1. In2Ga6Al (Cmmm, orthorhombic): r²SCAN magnitude of the Al quadrupole coupling constant 3.70 MHz, max. NQR freq. (Al) 1.10 MHz
2. Cr2CoC (Pnma, orthorhombic): r²SCAN magnitude of the Co quadrupole coupling constant 38.5 MHz, max. NQR freq. (Co) 7.65 MHz, main component V_zz of the EFG tensor at C -0.86 ×10²¹ V/m², C quadrupolar asymmetry parameter η_Q 0.95